Simulation summary

Formula & Case & Theory & Mean C–O distance (defect C to 2 O neighbours) [Å] & net integrated spin magnetization [Bohr magnetons] \\
\hline
ferroelectric orthorhombic hafnium(IV) oxide & Y_Hf–C_O complex, q = +1, 3-coordinate O site, point group C1 & r2SCAN & 1.517 & 0 \\